Q: What does HSE06 + spin-orbit coupling give for electrons in TiSn3O8 (space group Immm)?
A: The maximum PF/τ at 300 K is 7.8 ×10¹⁰ W/(m K² s), the maximum PF/τ at 600 K is 21 ×10¹⁰ W/(m K² s) and the maximum PF/τ at 900 K is 30 ×10¹⁰ W/(m K² s).